Computed values

We ran DD-RSH-CAM on a Zr_Sn center in monoclinic Zr3Sn2Se8 in C2/m (remark: further charges may be stable) and found that its (+1/+2) defect level above the top of the valence band is 0.85 eV, its (+1/+2) defect level below the bottom of the conduction band is 0.00 eV, its (0/+1) defect level above the top of the valence band is 0.85 eV and its (0/+1) defect level below the bottom of the conduction band is 0.00 eV.

When a v_Se center in monoclinic indium monoselenide is calculated with DD-RSH-CAM, the (0/+2) defect level above the top of the valence band is 0.74 eV and the (0/+2) defect level below the bottom of the conduction band is 0.94 eV.

We ran r²SCAN with HSE06 band edges on a N_O center in monoclinic BaSrMgSi2O7 in P2_1 (Wyckoff site 2a, x = 0.35, y = 0.33, z = 0.74) and found that its (0/+1) defect level above the top of the valence band is 1.05 eV, its (0/+1) defect level below the bottom of the conduction band is 5.25 eV, its (−1/0) defect level above the top of the valence band is 2.57 eV and its (−1/0) defect level below the bottom of the conduction band is 3.73 eV.

We ran DD-RSH-CAM on a Cu_i center in trigonal CaCu2S2 in P-3m1 and found that its (0/+1) defect level above the top of the valence band is 2.72 eV and its (0/+1) defect level below the bottom of the conduction band is 0.24 eV.